Simulation summary

We ran r²SCAN on a (101) slab of MgTi₄N₅ [C2/m] (remark: on (101), next to N and Ti) and found that its barrier to splitting gaseous H2 in r2SCAN is 0.569 eV, its barrier to splitting adsorbed H2 in r2SCAN is 0.66 eV, its transition-state energy for splitting H2 in r2SCAN is 0.57 eV and its energy of H2's fragments side by side in r2SCAN is 0.34 eV.
When a (100) slab of Ag₃GeTe₄ [Pm3̄m] is calculated with r²SCAN (remark: on the AgGeTe2 side of (100), nearest to Ge and Te), the barrier to splitting gaseous H2 in r2SCAN is 1.206 eV and the transition-state energy for splitting H2 in r2SCAN is 1.21 eV.